Relaxed structures from a DFT study of a single Ag adatom at a close-packed step of V(110)

They can include metastable forms and reference structures, such as a clean host or a free molecule. Learned potentials proposed many of the starting structures, and made any amorphous part.

A clean slab (V80, net moment 2.5 μB), relaxed in r2SCAN+rVV10 with the first 40 atoms held:
80
Lattice="10.3064 0 0 0 11.1322 0 0 0 24.2" pbc="T T F"
V 0.859 3.181 2
V 3.436 3.181 2
V 6.012 3.181 2
V 8.589 3.181 2
V 1.718 0.795 2.459
V 4.294 0.795 2.459
V 6.871 0.795 2.459
V 9.447 0.795 2.459
V 0 9.542 2.918
V 2.577 9.542 2.918
V 5.153 9.542 2.918
V 7.73 9.542 2.918
V 0.859 7.156 3.377
V 3.436 7.156 3.377
V 6.012 7.156 3.377
V 8.589 7.156 3.377
V 1.718 4.771 3.836
V 4.294 4.771 3.836
V 6.871 4.771 3.836
V 9.447 4.771 3.836
V 0 2.385 4.295
V 2.577 2.385 4.295
V 5.153 2.385 4.295
V 7.73 2.385 4.295
V 0.859 0 4.755
V 3.436 0 4.755
V 6.012 0 4.755
V 8.589 0 4.755
V 1.718 8.747 5.214
V 4.294 8.747 5.214
V 6.871 8.747 5.214
V 9.447 8.747 5.214
V 0 6.361 5.673
V 2.577 6.361 5.673
V 5.153 6.361 5.673
V 7.73 6.361 5.673
V 0.859 3.976 6.132
V 3.436 3.976 6.132
V 6.012 3.976 6.132
V 8.589 3.976 6.132
V 1.723 1.586 6.562
V 4.3 1.592 6.562
V 6.876 1.586 6.562
V 9.453 1.592 6.562
V 0.04 10.334 7.073
V 2.618 10.335 7.071
V 5.193 10.334 7.073
V 7.771 10.335 7.071
V 0.884 7.969 7.53
V 3.457 7.98 7.523
V 6.037 7.969 7.53
V 8.61 7.98 7.523
V 1.718 5.571 7.962
V 4.291 5.581 7.984
V 6.871 5.571 7.962
V 9.444 5.581 7.984
V 0.023 3.156 8.422
V 2.594 3.159 8.409
V 5.176 3.156 8.422
V 7.747 3.159 8.409
V 0.834 0.792 8.838
V 3.407 0.79 8.826
V 5.987 0.792 8.838
V 8.56 0.79 8.826
V 1.753 9.593 9.37
V 4.321 9.582 9.364
V 6.906 9.593 9.37
V 9.474 9.582 9.364
V 2.614 7.121 9.736
V 7.767 7.121 9.736
V 0.084 7.147 9.765
V 5.237 7.147 9.765
V 0.859 4.736 10.145
V 6.012 4.736 10.145
V 3.46 4.704 10.214
V 8.614 4.704 10.214
V 4.294 2.303 10.595
V 9.447 2.303 10.595
V 1.729 2.352 10.576
V 6.882 2.352 10.576

A clean slab (V80, net moment 1.3 μB), relaxed in PBEsol with the first 40 atoms held:
80
Lattice="10.2492 0 0 0 11.0704 0 0 0 24.0657" pbc="T T F"
V 0.854 3.163 1.989
V 3.416 3.163 1.989
V 5.979 3.163 1.989
V 8.541 3.163 1.989
V 1.708 0.791 2.445
V 4.271 0.791 2.445
V 6.833 0.791 2.445
V 9.395 0.791 2.445
V 0 9.489 2.902
V 2.562 9.489 2.902
V 5.125 9.489 2.902
V 7.687 9.489 2.902
V 0.854 7.117 3.359
V 3.416 7.117 3.359
V 5.979 7.117 3.359
V 8.541 7.117 3.359
V 1.708 4.744 3.815
V 4.271 4.744 3.815
V 6.833 4.744 3.815
V 9.395 4.744 3.815
V 0 2.372 4.272
V 2.562 2.372 4.272
V 5.125 2.372 4.272
V 7.687 2.372 4.272
V 0.854 0 4.728
V 3.416 0 4.728
V 5.979 0 4.728
V 8.541 0 4.728
V 1.708 8.698 5.185
V 4.271 8.698 5.185
V 6.833 8.698 5.185
V 9.395 8.698 5.185
V 0 6.326 5.641
V 2.562 6.326 5.641
V 5.125 6.326 5.641
V 7.687 6.326 5.641
V 0.854 3.954 6.098
V 3.416 3.954 6.098
V 5.979 3.954 6.098
V 8.541 3.954 6.098
V 1.73 1.567 6.486
V 4.292 1.567 6.486
V 6.854 1.567 6.486
V 9.417 1.567 6.486
V 0.042 10.271 7.035
V 2.604 10.271 7.035
V 5.167 10.271 7.035
V 7.729 10.271 7.035
V 0.877 7.914 7.464
V 3.439 7.914 7.464
V 6.001 7.914 7.464
V 8.563 7.914 7.464
V 1.707 5.533 7.899
V 4.27 5.533 7.899
V 6.832 5.533 7.899
V 9.394 5.533 7.899
V 2.544 3.131 8.307
V 5.107 3.131 8.307
V 7.669 3.131 8.307
V 10.231 3.131 8.307
V 0.863 0.759 8.799
V 3.426 0.759 8.799
V 5.988 0.759 8.799
V 8.55 0.759 8.799
V 1.784 9.425 9.253
V 4.347 9.425 9.253
V 6.909 9.425 9.253
V 9.471 9.425 9.253
V 0.02 7.053 9.618
V 2.582 7.053 9.618
V 5.145 7.053 9.618
V 7.707 7.053 9.618
V 0.823 4.66 10.06
V 3.386 4.66 10.06
V 5.948 4.66 10.06
V 8.51 4.66 10.06
V 1.677 2.357 10.387
V 4.239 2.357 10.387
V 6.801 2.357 10.387
V 9.364 2.357 10.387

A clean slab (V80, net moment 0.4 μB), relaxed in RPBE with the first 40 atoms held:
80
Lattice="10.466 0 0 0 11.3046 0 0 0 24.5749" pbc="T T F"
V 0.872 3.23 2.031
V 3.489 3.23 2.031
V 6.105 3.23 2.031
V 8.722 3.23 2.031
V 1.744 0.807 2.497
V 4.361 0.807 2.497
V 6.977 0.807 2.497
V 9.594 0.807 2.497
V 0 9.69 2.963
V 2.616 9.69 2.963
V 5.233 9.69 2.963
V 7.849 9.69 2.963
V 0.872 7.267 3.429
V 3.489 7.267 3.429
V 6.105 7.267 3.429
V 8.722 7.267 3.429
V 1.744 4.845 3.896
V 4.361 4.845 3.896
V 6.977 4.845 3.896
V 9.594 4.845 3.896
V 0 2.422 4.362
V 2.616 2.422 4.362
V 5.233 2.422 4.362
V 7.849 2.422 4.362
V 0.872 0 4.828
V 3.489 0 4.828
V 6.105 0 4.828
V 8.722 0 4.828
V 1.744 8.882 5.294
V 4.361 8.882 5.294
V 6.977 8.882 5.294
V 9.594 8.882 5.294
V 0 6.46 5.761
V 2.616 6.46 5.761
V 5.233 6.46 5.761
V 7.849 6.46 5.761
V 0.872 4.037 6.227
V 3.489 4.037 6.227
V 6.105 4.037 6.227
V 8.722 4.037 6.227
V 1.76 1.608 6.64
V 4.377 1.608 6.64
V 6.994 1.608 6.64
V 9.61 1.608 6.64
V 0.029 10.488 7.169
V 2.646 10.488 7.169
V 5.262 10.488 7.169
V 7.879 10.488 7.169
V 0.89 8.077 7.62
V 3.506 8.077 7.62
V 6.123 8.077 7.62
V 8.739 8.077 7.62
V 1.747 5.648 8.074
V 4.363 5.648 8.074
V 6.98 5.648 8.074
V 9.596 5.648 8.074
V 2.61 3.203 8.511
V 5.227 3.203 8.511
V 7.843 3.203 8.511
V 10.46 3.203 8.511
V 0.868 0.783 8.96
V 3.484 0.783 8.96
V 6.101 0.783 8.96
V 8.717 0.783 8.96
V 1.81 9.64 9.42
V 4.427 9.64 9.42
V 7.043 9.64 9.42
V 9.66 9.64 9.42
V 0.021 7.223 9.814
V 2.637 7.223 9.814
V 5.254 7.223 9.814
V 7.87 7.223 9.814
V 0.845 4.791 10.281
V 3.462 4.791 10.281
V 6.078 4.791 10.281
V 8.695 4.791 10.281
V 1.737 2.427 10.645
V 4.354 2.427 10.645
V 6.971 2.427 10.645
V 9.587 2.427 10.645

A clean slab (V80, net moment 0.3 μB), relaxed in RPBE with the first 40 atoms held:
80
Lattice="10.466 0 0 0 11.3046 0 0 0 24.5749" pbc="T T F"
V 0.872 3.23 2.031
V 3.489 3.23 2.031
V 6.105 3.23 2.031
V 8.722 3.23 2.031
V 1.744 0.807 2.497
V 4.361 0.807 2.497
V 6.977 0.807 2.497
V 9.594 0.807 2.497
V 0 9.69 2.963
V 2.616 9.69 2.963
V 5.233 9.69 2.963
V 7.849 9.69 2.963
V 0.872 7.267 3.429
V 3.489 7.267 3.429
V 6.105 7.267 3.429
V 8.722 7.267 3.429
V 1.744 4.845 3.896
V 4.361 4.845 3.896
V 6.977 4.845 3.896
V 9.594 4.845 3.896
V 0 2.422 4.362
V 2.616 2.422 4.362
V 5.233 2.422 4.362
V 7.849 2.422 4.362
V 0.872 0 4.828
V 3.489 0 4.828
V 6.105 0 4.828
V 8.722 0 4.828
V 1.744 8.882 5.294
V 4.361 8.882 5.294
V 6.977 8.882 5.294
V 9.594 8.882 5.294
V 0 6.46 5.761
V 2.616 6.46 5.761
V 5.233 6.46 5.761
V 7.849 6.46 5.761
V 0.872 4.037 6.227
V 3.489 4.037 6.227
V 6.105 4.037 6.227
V 8.722 4.037 6.227
V 1.76 1.608 6.64
V 4.377 1.608 6.64
V 6.994 1.608 6.64
V 9.61 1.608 6.64
V 0.029 10.488 7.169
V 2.646 10.488 7.169
V 5.262 10.488 7.169
V 7.879 10.488 7.169
V 0.89 8.077 7.62
V 3.506 8.077 7.62
V 6.123 8.077 7.62
V 8.739 8.077 7.62
V 1.747 5.648 8.074
V 4.363 5.648 8.074
V 6.98 5.648 8.074
V 9.596 5.648 8.074
V 2.61 3.203 8.511
V 5.227 3.203 8.511
V 7.843 3.203 8.511
V 10.46 3.203 8.511
V 0.868 0.783 8.96
V 3.484 0.783 8.96
V 6.101 0.783 8.96
V 8.717 0.783 8.96
V 1.81 9.64 9.42
V 4.427 9.64 9.42
V 7.043 9.64 9.42
V 9.66 9.64 9.42
V 0.021 7.223 9.814
V 2.637 7.223 9.814
V 5.254 7.223 9.814
V 7.87 7.223 9.814
V 0.845 4.791 10.281
V 3.462 4.791 10.281
V 6.078 4.791 10.281
V 8.695 4.791 10.281
V 1.737 2.427 10.645
V 4.354 2.427 10.645
V 6.971 2.427 10.645
V 9.587 2.427 10.645
